- hexagonal GaN, complex of a Sn atom occupying a Ga lattice site and a N interstitial, charge 0, C1 but nearly Cs symmetry, local vibrational mode: the 2nd highest of 4: DFT (r2SCAN) harmonic ¹⁴N → ¹⁵N isotope shift for the defect N atom -10.0 cm⁻¹, ¹⁴N → ¹⁵N isotope shift of the harmonic frequency for an N atom 1.57 Å from the defect N atom -11.1 cm⁻¹